r2SCAN predicts that V6GaNi [Pm-3] has a unit cell dimension a of 4.701 Å, a density ρ of 6.936 g cm⁻³, an average distance from each atom to its closest neighbor of 2.373 Å and a mean bond length at the Ni site for 12-fold coordination of 2.614 Å.

r2SCAN gives ordered Ta0.375Nb0.625As0.375P0.625 [P1, #1] a unit cell dimension a of 3.379 Å, a unit-cell parameter b of 6.246 Å and a unit-cell parameter c of 13.27 Å.